When CuGeSbTi (P4/nmm) is calculated with r2SCAN+rVV10, the magnetization M is 0.00 μB per atom.
When B$_{4}$NiY (I4/mmm) is calculated with r2SCAN meta-GGA, the magnetization M is 0.00 μB per atom.
We ran r2SCAN+rVV10 on CaS$_{2}$Sr (R-3m) and found that its magnetization M is 0.00 μB per atom.
When AgCuI2 (P-4m2) is calculated with r2SCAN+rVV10, the magnetization M is 0.00 μB per atom.
When CeIr5Si2 (Immm) is calculated with r2SCAN meta-GGA, the magnetization M is 0.04 μB per atom.
When ScZnPS (P63mc) is calculated with r2SCAN+rVV10, the magnetization M is 0.00 μB per atom.
We ran r2SCAN meta-GGA on CaThF6 (Cmmm) and found that its magnetization M is 0.00 μB per atom.
When dicobalt silicate (I-42d) is calculated with r2SCAN meta-GGA, the magnetization M is 0.00 μB per atom.
We ran r2SCAN meta-GGA on V2TcSi (P42/mmc) and found that its magnetization M is 0.00 μB per atom.
When B$_{8}$LuSc (Cmmm) is calculated with r2SCAN meta-GGA, the magnetization M is 0.00 μB per atom.
When B$_{2}$Be$_{2}$Ir$_{5}$Mg (Cmmm) is calculated with GGA-PBEsol, the magnetization M is 0.00 μB per atom.
We ran r2SCAN meta-GGA on Al$_{2}$BeCo$_{3}$ (P-3m1) and found that its magnetization M is 0.00 μB per atom.
We ran r2SCAN+rVV10 on Rb5AuP2 (R-3m) and found that its magnetization M is 0.00 μB per atom.
We ran GGA-PBE on B$_{2}$F$_{7}$Na (Cmcm) and found that its magnetization M is 0.00 μB per atom.
We ran GGA-PBE on BaMg2Al2N4 (P4/m) and found that its magnetization M is 0.00 μB per atom.
We ran r2SCAN+rVV10 on I$_{4}$Nb$_{2}$O$_{3}$ (C2) and found that its magnetization M is 0.00 μB per atom.